| Formula | Space group | Method | Modulus of rigidity (G) [GPa] | Young's modulus (Y) [GPa] |
|---|---|---|---|---|
| Cu<sub>2</sub>ZnSiTe<sub>2</sub>S<sub>2</sub> | #5 | r2SCAN meta-GGA | 32 | 83 |